Hf2CuAgGe4 (P-4m2, tetragonal) was studied in AM05 (remark: doubtful: it includes the strain energy of another functional's geometry), where its mixing energy relative to HfCuGe2 and HfAgGe2 in the P4/nmm structure equals 17.19 meV/atom.